First-principles data

According to TASK, Ta-site Hf (Hf_Ta) (site 2 of 2) in 6R-TaSe2 (R3m, no. 160) (5.56% Hf) (remark: doubtful: the cells may differ in a second way, such as a distortion that only some of them made, so their differences needn't come from the stated change) has a density of states within about 0.4 eV of the Fermi energy of 0.429 states/eV per atom.

According to MS-PBEl, Sc-site Zr (Zr_Sc) (next to 2 As and 3 S) in Sc8As4S3 (C2/m, no. 12) (1 in 16) has a density of states within about 0.4 eV of the Fermi energy of 0.393 states/eV per atom.

According to DFT (LDA), TaNb14Ir (Cmmm, no. 65) has a density of states within about 0.4 eV of the Fermi energy of 1.176 states/eV per atom.

At the DFT-HSE06 level, Ta2Mo (P-3m1, no. 164) shows a density of states within about 0.4 eV of the Fermi energy of 0.816 states/eV per atom.